Compound & Symmetry & System & Functional & Remark & Result \\
\hline
Sb3Se4 & #12 & 2D form, N = 2 layers & rev-vdW-DF2 & doubtful: two programs disagree under rev-vdW-DF2 & cleavage energy 0.37 J m⁻² \\
Rh2MnMg & #123 & - & GGA-PBEsol & - & DOS within ~0.4 eV of E_F 0.651 states/eV per atom; maximum spin magnetic moment on a single atom 3.389 μ_B \\
InAg2BSe4 & #82 & - & PBEsol+D3(BJ) & doubtful: it includes the strain energy of another functional's geometry & E_form -0.13 eV per atom \\
AlGaSSe2 & #9 & neutral vacancy on the Se sublattice (V_Se) (next to 2 Al and 1 Ga), supercell size: 30 atoms, reference: pure elements & GGA-PBEsol & - & ΔE_f 3.06 eV \\
ordered BaPbTa0.5Nb1.5O6 & #107 & - & MACE-MPA-0 (machine-learned potential) & - & transverse sound velocity v_t of the polycrystalline aggregate 2.718 km/s; elastic Debye temperature θ_D 376.0 K \\
Sn3S4Te2 & #12 & - & HSE06+D3(BJ) & - & DOS within ~0.4 eV of E_F 0.071 states/eV per atom \\
SnSrRb2Te4 & #121 & (001) face, 8.0 Å slab & r²SCAN & - & calculated minimum vertical band gap 1.481 eV \\
Al3IrRu2Sc3 & #189 & (10-10) face, 5.9 Å slab & PET-OMat-S (machine-learned potential) & - & specific surface energy 1.59 J m⁻² \\